Calculated properties

- CHCHC adsorbed on Ru(0001): rev-vdW-DF2 d(C_ads–Ru_surf), shortest 1.99 angstrom, C–C bond distance in the adsorbate 1.44 angstrom, r<sub>max</sub>(C–H), adsorbate-internal bonds 1.11 angstrom